First-principles data

Compound	Theory	Remark	Calculated optical gap E$_{opt}$ from Tauc extrapolation [eV]	Refractive index at 633 nm
amorphous Al68Mg18P14 oxide	r2SCAN with HSE06's shift	a learned potential made the glass	5.81	1.630
amorphous (Al$_{2}$O$_{3}$)$_{0.5}$(Y$_{2}$O$_{3}$)$_{0.5}$	r2SCAN with HSE06's shift	a learned potential made the glass	5.60	1.842
amorphous Ta50Hf40Zr10 oxide	r2SCAN with HSE06's shift	a learned potential made the glass	4.80	2.110
amorphous (ZrO$_{2}$)$_{0.79}$(TiO$_{2}$)$_{0.21}$	r2SCAN with HSE06's shift	a learned potential made the glass	4.34	2.254